Simulation summary

1. O8ScTaTiZr in I-4: GGA-PBE (remark: doubtful: the cell and its end members may not have kept one structure) excess enthalpy over a mechanical mixture of I-4 ScTi2TaO8 and I-4 ScZr2TaO8 19.09 meV per atom